First-principles data

Li2HfSe3 (space group C2/m) / the study of doping limits (r2SCAN+rVV10, against HSE06's band edges) / p-type Fermi level limit above Ev 0.24 eV / n-type pinning energy below the CBM -0.24 eV / larger of the n-type and p-type doping limits 0.24 eV
NaBa2IO6 (space group Fm-3m) / the study of doping limits (r2SCAN, against HSE06's band edges) / p-type Fermi level limit above Ev 0.86 eV
antiperovskite ClNa3O / the study of doping limits (r2SCAN+rVV10, against HSE06's band edges) / p-type Fermi level limit above Ev 0.68 eV
tetragonal HfO2 / the study of doping limits (r2SCAN, against HSE06's band edges) / p-type Fermi level limit above Ev 1.92 eV
MgP2 (space group P41212, No. 92) / the study of doping limits (r2SCAN, against HSE06's band edges) / p-type Fermi level limit above Ev 0.04 eV / n-type pinning energy below the CBM -0.27 eV
Sr2Zr3O8 (space group C2/m) / the study of doping limits (r2SCAN, against HSE06's band edges) / p-type Fermi level limit above Ev 1.57 eV / n-type pinning energy below the CBM -0.19 eV
ordered Mg0.8Cd0.2Te (space group I-4, No. 82) / the study of doping limits (r2SCAN+rVV10, against HSE06's band edges) / p-type Fermi level limit above Ev 0.25 eV / n-type pinning energy below the CBM 0.299 eV
InSb / the study of doping limits (r2SCAN+rVV10, against HSE06's band edges) / p-type Fermi level limit above Ev -0.76 eV / n-type pinning energy below the CBM -0.76 eV
Ca3O8V2 (space group R-3m, No. 166) / the study of doping limits (r2SCAN, against HSE06's band edges) / p-type Fermi level limit above Ev 2.02 eV
BCu2InSe4 (space group I-42m, No. 121) / the study of doping limits (r2SCAN+rVV10, against HSE06's band edges) / p-type Fermi level limit above Ev -0.50 eV / n-type pinning energy below the CBM 0.44 eV
AgHg2InTe4 (space group I-4, No. 82) / the study of doping limits (r2SCAN+rVV10, against HSE06's band edges) / p-type Fermi level limit above Ev 0.19 eV / n-type pinning energy below the CBM -0.17 eV / lower of the n-type and p-type doping limits -0.17 eV
ordered Cd0.75Zn0.25Te (space group P-43m, No. 215) / the study of doping limits (r2SCAN+rVV10, against HSE06's band edges) / p-type Fermi level limit above Ev -0.34 eV / n-type pinning energy below the CBM -0.09 eV / lower of the n-type and p-type doping limits -0.34 eV
KScSe2 (space group R-3m, No. 166) / the study of doping limits (r2SCAN, against HSE06's band edges) / p-type Fermi level limit above Ev -0.51 eV / n-type pinning energy below the CBM -0.817 eV
cuprite Cu2O / the study of doping limits (r2SCAN, against HSE06's band edges) / p-type Fermi level limit above Ev -0.87 eV / n-type pinning energy below the CBM 0.50 eV
AlSeSi (space group R-3m, No. 166) / the study of doping limits (r2SCAN+rVV10, against HSE06's band edges) / p-type Fermi level limit above Ev -0.61 eV
ordered Mg0.75Cd0.25Se (space group P-43m, No. 215) / the study of doping limits (r2SCAN+rVV10, against HSE06's band edges) / p-type Fermi level limit above Ev 0.26 eV / n-type pinning energy below the CBM -0.26 eV / larger of the n-type and p-type doping limits 0.26 eV
ordered Ba0.5Ca0.5TiO3 (space group Amm2, No. 38) / the study of doping limits (r2SCAN, against HSE06's band edges) / p-type Fermi level limit above Ev 1.32 eV
Ag2S3 (space group Fdd2) / the study of doping limits (r2SCAN, against HSE06's band edges) / p-type Fermi level limit above Ev -0.41 eV
Ga2O4Sn (space group Ama2, No. 40) / the study of doping limits (r2SCAN, against HSE06's band edges) / p-type Fermi level limit above Ev 1.07 eV
CaO4Sc2 (space group Pnma, No. 62) / the study of doping limits (r2SCAN, against HSE06's band edges) / p-type Fermi level limit above Ev 0.65 eV / n-type pinning energy below the CBM -0.02 eV
O3Sr (space group Aea2, No. 41) / the study of doping limits (r2SCAN, against HSE06's band edges) / p-type Fermi level limit above Ev -0.72 eV
Ag2MgSnTe4 (space group I-42m) / the study of doping limits (r2SCAN, against HSE06's band edges) / p-type Fermi level limit above Ev 0.08 eV / n-type pinning energy below the CBM 0.29 eV / lower of the n-type and p-type doping limits 0.08 eV
Bi2ClO4Y (space group P4/mmm, No. 123) / the study of doping limits (r2SCAN, against HSE06's band edges) / p-type Fermi level limit above Ev 0.94 eV / n-type pinning energy below the CBM -0.77 eV
Ga3NO3 (space group Ima2, No. 46) / the study of doping limits (r2SCAN, against HSE06's band edges) / p-type Fermi level limit above Ev 2.35 eV / n-type pinning energy below the CBM -0.15 eV
As4In2SnZn (space group I-42m, No. 121) / the study of doping limits (r2SCAN, against HSE06's band edges) / p-type Fermi level limit above Ev 0.07 eV / n-type pinning energy below the CBM -0.43 eV
La2O2Se (space group P-3m1) / the study of doping limits (r2SCAN, against HSE06's band edges) / p-type Fermi level limit above Ev -0.01 eV / n-type pinning energy below the CBM -0.40 eV
InRh3Se2Sn (space group R-3m, No. 166) / the study of doping limits (r2SCAN, against HSE06's band edges) / p-type Fermi level limit above Ev -0.25 eV / n-type pinning energy below the CBM 0.14 eV
MgHg2Te2S (space group Cmc21) / the study of doping limits (r2SCAN+rVV10, against HSE06's band edges) / p-type Fermi level limit above Ev -0.03 eV
GeIn2N4Zn (space group I-42m, No. 121) / the study of doping limits (r2SCAN, against HSE06's band edges) / p-type Fermi level limit above Ev 1.41 eV / n-type pinning energy below the CBM -1.32 eV / larger of the n-type and p-type doping limits 1.41 eV
AcO4Ta (space group Cmc21, No. 36) / the study of doping limits (r2SCAN, against HSE06's band edges) / p-type Fermi level limit above Ev 1.67 eV
Ba2GeSe2Te2 (space group P21/m, No. 11) / the study of doping limits (r2SCAN+rVV10, against HSE06's band edges) / p-type Fermi level limit above Ev -0.34 eV
AlCuHg2Te4 (space group I-42m, No. 121) / the study of doping limits (r2SCAN+rVV10, against HSE06's band edges) / p-type Fermi level limit above Ev 0.10 eV / n-type pinning energy below the CBM 0.361 eV